DFT results

Formula & Case & Functional & Remark & Result \\
\hline
pristine Ta(110) surface & reaction NMe2* → MeN=CH2* + H* (ligand's decomposition on a metal; following HNMe2 → NMe2* + H), lateral cell area of 1.23 nm² & r²SCAN+rVV10 & the saddle may be that of another motion; the starting surface has a lower form & transition-state Bader charge of the reacting N atom -1.28 e; transition-state Bader charge of the reacting C atom 0.24 e; transition-state Bader charge of the reacting H atom -0.12 e \\
adsorbate-free Rh(111) & band of the symmetric C-H stretch of CH2 bonded to C and Rh (mixed with the antisymmetric C-H stretch of CH3 bonded to C; symmetric C-H stretch of CH3 bonded to C; one mode per cell) at the reacting site after the step ZnEt2 → ZnEt* + Et*, A_cell = 1.0 nm² & r²SCAN+rVV10 & the product may have lower forms & mean bond distance of the stretching bonds 1.097 angstrom; bond-projected interatomic force constant in Cartesian coordinates 29.0 eV/Å²; participation of the named motion in the band 52 % \\
chlorine-passivated Si(111) surface with one Cl per outermost Si atom & Cl atom (bonded to Si of the surface) of reacted ClF3 (split into Cl (on Si), 2 × F (on Si) and Cl2FSi (with Cl2Si from the slab, with no bond to the surface)), adsorbed at an areal density of 0.87/nm² & HSE06 ΔSCF on r²SCAN+rVV10 geometries & not checked against measurements; other products may be lower & Cl 2p3/2 CLS relative to Cl coordinated to 3 F in an isolated ClF3 molecule -8.67 eV \\
reaction Ru(EtCp)2* → Ru(cyclo[C(CH2CH3)CCHCHCH])(EtCp)* + H* on Ru(10-15) & - & optB88-vdW//rev-vdW-DF2 & the same calculation in rev-vdW-DF2 missed its lab check; an adsorbate's ring lies on the surface, and has nearly left its metal; the barrier may be too low, as DFT didn't follow the whole path & activation barrier relative to the adsorbed reactant 0.45 eV \\